DFT results

1. orthorhombic ordered Sr0.5Ca0.5Ga(010) slab in Amm2, #38, slab thickness = 4.1 Å: DFT (PBEsol) workfunction 2.31 eV